Crystal  Space group  Case  Functional  Result
Nb4Tl2O11  C2/c, monoclinic  -  r2SCAN+rVV10  bulk modulus K 63 GPa
CdCaRb2F6  P4/mcc, tetragonal  -  r2SCAN meta-GGA  shear modulus G 22 GPa; elastic modulus 58 GPa
BiK3O  Cm, monoclinic  (010) surface plane  r2SCAN+rVV10  valence band maximum below the vacuum level 2.8 eV
BiPbTe2  R-3m, rhombohedral  -  r2SCAN+rVV10  net magnetization 0.0 μB per atom